Computed values

We ran PET-OMat-S (machine-learned potential) on the (010) face of Ag3Au3Mg2 (Immm) (thickness t = 9.6 Å) and found that its surface energy is 0.7 J/m2. We ran MACE-MPA-0 (machine-learned potential) on the (010) face of B2MoSc (Amm2) (thickness t = 4.9 Å) and found that its surface energy is 2.6 J/m2. We ran DFT-PBEsol on the (11-20) surface of InCuGa2O4 (P-6m2) (6.0 Å film) (remark: doubtful: the cells may differ in a second way, such as a distortion that only some of them made, so their differences needn't come from the stated change) and found that its surface energy is 1.1 J/m2. When the (010) face of CuTeY2 (Cmcm) (thickness t = 11.2 Å) is calculated with DFT-PBEsol, the surface energy is 0.3 J/m2. We ran hybrid DFT (HSE06) on the (100) face of AlAsIn2N2 (Imm2) (thickness t = 5.5 Å) (remark: doubtful: it includes the strain energy of another functional's geometry) and found that its surface energy is 1.0 J/m2. When the (001) surface of Ag2Zn8Ga (C2/m) (12.7 Å film) is calculated with DFT-PBEsol, the surface energy is 1.0 J/m2. When the (100) surface of CaPt3P (I4mm) (8.0 Å film) is calculated with DFT-PBEsol, the surface energy is 1.3 J/m2. When the (010) face of ordered PbS0.2Se0.4Te0.4 (Immm) (thickness t = 9.3 Å) is calculated with DFT (r2SCAN), the surface energy is 0.2 J/m2. We ran DFT (LDA) on the (010) surface of LiTlZnSe2 (C2/m) (8.3 Å film) (remark: doubtful: it includes the strain energy of another functional's geometry) and found that its surface energy is 0.5 J/m2. When the (001) face of AgCr2S4 (C2/m) (thickness t = 5.3 Å) is calculated with DFT (r2SCAN) (remark: doubtful: it includes the strain energy of another functional's geometry), the surface energy is 1.2 J/m2. We ran hybrid DFT (HSE06) on the (010) face of Ag2Ba3Sn2 (C2/m) (thickness t = 4.9 Å) (remark: doubtful: it includes the strain energy of another functional's geometry) and found that its surface energy is 0.6 J/m2. When the (010) surface of CdHg2S2Se (Cmc21) (10.9 Å film) is calculated with DFT-PBEsol, the surface energy is 0.2 J/m2. We ran SOGGA on the (101) surface of Ba4AgIn (P4/mmm) (15.9 Å film) (remark: doubtful: it includes the strain energy of another functional's geometry) and found that its surface energy is 0.5 J/m2. We ran DFT (r2SCAN) on the (001) surface of AuAl (P4/nmm) (15.8 Å film) and found that its surface energy is 1.0 J/m2. When the (110) surface of Pt10GeSi4 (C2/m) (10.7 Å film) is calculated with SevenNet-l3i5 (machine-learned potential), the surface energy is 1.6 J/m2. When the (101) face of AlHf5Pb2 (I4/mcm) (thickness t = 12.3 Å) is calculated with DFT-PBEsol, the surface energy is 1.7 J/m2. When the (100) face of O6ScTaTi (P4_2nm) (thickness t = 7.1 Å) is calculated with GAM (remark: doubtful: it includes the strain energy of another functional's geometry), the surface energy is 0.8 J/m2. When the (100) surface of V3Co7 (C2/m) (6.2 Å film) is calculated with MEAM (force field), the surface energy is 2.4 J/m2. We ran N12 on the (11-20) surface of RhCo5Ni (R3m) (6.3 Å film) (remark: doubtful: it includes the strain energy of another functional's geometry) and found that its surface energy is 2.5 J/m2. When the (101) face of B2V3 (P4/mbm) (thickness t = 9.2 Å) is calculated with DFT (r2SCAN), the surface energy is 4.1 J/m2. When the (100) face of ordered Cd0.5Zn0.5O (Pna2_1) (thickness t = 8.8 Å) is calculated with DFT-PBEsol, the surface energy is 0.9 J/m2. We ran TM on the (11-20) face of AgCuIn2Ni2 (P3m1) (thickness t = 6.5 Å) (remark: doubtful: it includes the strain energy of another functional's geometry) and found that its surface energy is 1.4 J/m2. When the (100) face of InNi2U2 (P4/mbm) (thickness t = 7.4 Å) is calculated with DFT (r2SCAN) (remark: doubtful: the cell isn't fully relaxed), the surface energy is 1.5 J/m2. When the (001) surface of NiHfAs2 (Pnma) (6.5 Å film) is calculated with hybrid DFT (HSE06) (remark: doubtful: it includes the strain energy of another functional's geometry), the surface energy is 1.2 J/m2.